Calculated properties

r²SCAN+rVV10 gives the reaction Ga-O-H* + LaCp3 → Ga-O-La(C5H5)2* + CpH (next cycle's ligand exchange; following O-H* + GaMe3 → O-GaMe2* + CH4 and then O-GaMe2* + H2O → O-GaMe(OH)* + CH4 and then O-GaMe(OH)* + H2O → O-Ga(OH)2* + CH4; the grafted Ga is bonded to one O and one OH of the surface) on α-cristobalite SiO2(101) with 4.9 single silanols per nm² (1.63 nm² cell) (remark: this method missed its lab check on barriers; the reference surface relaxed to a lower form; the starting fragment isn't quite the equation's) an intrinsic activation energy (adsorbed state to transition state) of 0.51 eV, an E_TS relative to the separated reactants of -1.01 eV, a back-reaction barrier from the surface-bound products of 0.66 eV and an overall energy barrier including desorption (largest rise from any state to a subsequent one) of 0.90 eV. r²SCAN+rVV10 predicts that the etch step (*N)SiF3 + HF(g) + H2O(g) → *NH + H2O(g) + SiF4(g) (HF breaking the last Si-N back bond, with H2O as the proton's relay; once the site has reacted with 2 HF; the site also has a dative bond) on (0001) surface of β-Si3N4 with 6.0 NH2 nm⁻² and 6.0 NH nm⁻² (1.50 nm² cell) (remark: this method missed its lab check on barriers; the reference surface relaxed to a lower form) has a barrier height measured from the adsorbed state of 1.38 eV, a TS energy relative to separated reactants of -0.19 eV, an energy barrier of the back reaction from the adsorbed products of 1.87 eV and an overall barrier including desorption (largest rise from any state to a later one) of 1.49 eV. r²SCAN+rVV10 predicts that the etch step (*Ge)2GeBr2 + HBr(g) → (*Ge)GeBr3 + *GeH (HBr breaking the Ge-Ge back bond; once the site has reacted with 1 HBr) on Ge(100)-(2×1), with one Br on each dimer atom (1.28 nm² cell) (remark: this method missed its lab check on barriers; a higher saddle may lie on the way; includes the strain of a crowded layer) has a barrier height ΔE‡ above the adsorbed pre-reaction complex of 1.57 eV, a barrier height relative to the separated reactants of 1.33 eV, a reverse barrier of 1.48 eV and an effective activation energy E_a,eff (greatest rise from any state to any later state) of 1.57 eV. HSE06-D3(BJ)//r²SCAN+rVV10 gives the reaction P(SiH3)3(g) → P(SiH3)2* + SiH3* (dissociative adsorption) at neighbouring atoms of two dimers in one row (bare Si and bare Si) on otherwise H-covered Si(001)-2×1 (2.36 nm² cell) (remark: r2SCAN+rVV10 missed its lab check on barriers; a lower path may exist) a ΔE‡ (from the adsorbed state) of 0.12 eV, a transition state energy with respect to the isolated reactants of -1.74 eV and a reverse barrier of 1.43 eV.